Crystal & Space group & Theory & Result & experiment \\
\hline
calcium hafnium arsenide Ca$_4$HfAs$_4$ & P-42$_1$c & r²SCAN & calculated density 4.26 g/cm3; energy relative to the most stable decomposition products 119 meV atom⁻¹; cohesive energy of the solid 4.16 eV per atom & - \\
Th$_4$Pt$_3$AuCdBi & Pm & r²SCAN & calculated density 13.59 g/cm3; energy relative to the most stable decomposition products 6 meV atom⁻¹; cohesive energy of the solid 5.80 eV per atom; density of states at the Fermi level 0.48 per eV per atom & - \\
BeAlO(PO$_4$) & Pnma & r²SCAN & calculated density 3.23 g/cm3; energy relative to the most stable decomposition products 31 meV atom⁻¹; cohesive energy of the solid 5.98 eV per atom & - \\
NaFeCr2O8 & C2/m & r²SCAN+U & calculated density 3.22 g/cm3; energy relative to the most stable decomposition products -24 meV atom⁻¹ & - \\
cobalt indium phosphide Co$_3$In$_2$P$_4$ & P2$_1$/m & r²SCAN+rVV10 & calculated density 6.44 g/cm3; energy relative to the most stable decomposition products 90 meV atom⁻¹; cohesive energy of the solid 4.17 eV per atom; density of states at the Fermi level 0.36 per eV per atom & - \\
LiSn2As2 & R-3m & rev-vdW-DF2 & calculated density 5.35 g/cm3; energy relative to the most stable decomposition products 52 meV atom⁻¹; density of states at the Fermi level 0.42 per eV per atom & - \\
MnRh3Sb4 & Pmc21 & r²SCAN+rVV10 & calculated density 8.90 g/cm3; energy relative to the most stable decomposition products 70 meV atom⁻¹; cohesive energy of the solid 4.46 eV per atom; density of states at the Fermi level 0.21 per eV per atom & - \\
bismuth platinum oxide BiPtO$_4$ & P2/c & r²SCAN+rVV10 & calculated density 10.26 g/cm3; energy relative to the most stable decomposition products 140 meV atom⁻¹; cohesive energy of the solid 4.21 eV per atom; density of states at the Fermi level 0.30 per eV per atom & - \\
Ag$_3$(HSeO$_4$)(SeO$_4$) & P1 & r²SCAN & calculated density 4.94 g/cm3; energy relative to the most stable decomposition products 28 meV atom⁻¹; cohesive energy of the solid 3.33 eV per atom & - \\
vanadium beryllium boride V$_4$BeB$_4$ & I4/mmm & r²SCAN & calculated density 5.17 g/cm3; cohesive energy of the solid 5.92 eV per atom; density of states at the Fermi level 0.414 per eV per atom & - \\
cobalt germanide Co$_2$Ge & Fmmm & r²SCAN & calculated density 8.62 g/cm3; cohesive energy of the solid 4.21 eV per atom; density of states at the Fermi level 0.304 per eV per atom & Co2Ge (hexagonal, P63/mmc): density 8.91 g/cm³ (theoretical) \\
lutetium zinc oxide Lu$_2$Zn$_2$O$_5$ & I-42d & r²SCAN & calculated density 7.89 g/cm3; energy relative to the most stable decomposition products 141 meV atom⁻¹; cohesive energy of the solid 5.60 eV per atom & - \\
K2Ba2GaGe2 & Pm & r²SCAN & calculated density 3.15 g/cm3; energy relative to the most stable decomposition products 15 meV atom⁻¹; cohesive energy of the solid 2.81 eV per atom; density of states at the Fermi level 0.44 per eV per atom & - \\
potassium gold oxide KAuO$_2$ & Cmce & r²SCAN & calculated density 6.75 g/cm3; energy relative to the most stable decomposition products -122 meV atom⁻¹; cohesive energy of the solid 3.41 eV per atom & KAuO2 (Pmmm): density 7.06 g/cm³ (X-ray powder diffraction) \\
Fe$_3$IrCd intermetallic & Cmcm & r²SCAN & calculated density 10.68 g/cm3; energy relative to the most stable decomposition products 41 meV atom⁻¹; cohesive energy of the solid 4.53 eV per atom; density of states at the Fermi level 0.42 per eV per atom & - \\
Y$_2$MnBBi & Cmmm & r²SCAN+rVV10 & calculated density 6.90 g/cm3; energy relative to the most stable decomposition products 99 meV atom⁻¹; cohesive energy of the solid 4.79 eV per atom; density of states at the Fermi level 0.44 per eV per atom & - \\